Computed values

crystal & case & method & remark & result \\
\hline
short-circuited TiN(111)/wz-Al₀.₆₇Sc₀.₃₃N(0001)/TiN(111) heterostructure with each electrode terminated by its Ti plane & 8 cation planes thick, ordered alloy with zigzag chains of the rarer cation, rock-salt TiN strained to fit the film, single domain, with Al in place of the metal of the electrode's first plane at its top interface & PBEsol on r2SCAN+rVV10 geometries & not checked against measurements; the electrode is strained by up to 5.6%; an interface reacted & difference in electron barrier height averaged over both contacts (upward minus downward polarisation) 0.00 eV; energy of the up-polarized state relative to the down-polarized state -1.26 J m⁻² \\
MFM capacitor at V = 0 (film: Pca21 Hf₀.₅Zr₀.₅O₂ (111), both electrodes: Ru (0001)) & 6 cation planes thick, ordered alloy, hcp Ru strained to fit the film, abrupt single-domain model, polarization counted from cubic fluorite, with Sn in place of all the outermost cations at its top interface & RPBE on r2SCAN+rVV10 geometries & not checked against measurements & difference in electron barrier height averaged over both contacts (upward minus downward polarisation) -0.27 eV; energy of the up-polarized state relative to the down-polarized state -0.24 J m⁻² \\
a shorted capacitor of polar (Pca21) HfO2 (111) between Ru(0001) electrodes & 6 cation planes thick, hcp Ru strained to fit the film, abrupt single-domain model, polarization counted from cubic fluorite, with 1/2 O removed and 1/2 N added for each outermost cation at its top interface & r2SCAN+rVV10 & not checked against measurements & difference in electron barrier height averaged over both contacts (upward minus downward polarisation) -0.20 eV; energy of the up-polarized state relative to the down-polarized state -0.22 J m⁻²; top-electrode voltage that equalises the energies of the two polarisation states (to first order) 0.33 V \\
polar orthorhombic Hf₀.₅Zr₀.₅O₂(111) thin film (space group Pca2_1) with platinum (111) top and bottom electrodes shorted together & 6 cation planes thick, ordered alloy, fcc Pt strained to fit the film, abrupt single-domain model, polarization counted from cubic fluorite, with Y in place of all the outermost cations and 1/2 O removed for each outermost cation at its top interface & RPBE on r2SCAN+rVV10 geometries & not checked against measurements; an electrode reconstructed & difference in electron barrier height averaged over both contacts (upward minus downward polarisation) -0.33 eV; energy of the up-polarized state relative to the down-polarized state -0.15 J m⁻² \\
W(110)/wz-Al₀.₆₇Sc₀.₃₃N(0001)/W(110) heterostructure under short-circuit conditions & 8 cation planes thick, ordered alloy with zigzag chains of the rarer cation, bcc W strained to fit the film, abrupt single-domain model, with 1/3 N added for each outermost cation at its top interface & r2SCAN+rVV10 & not checked against measurements & difference in electron barrier height averaged over both contacts (upward minus downward polarisation) -0.08 eV; energy of the up-polarized state relative to the down-polarized state -0.79 J m⁻²; top-electrode voltage that equalises the energies of the two polarisation states (to first order) 0.36 V \\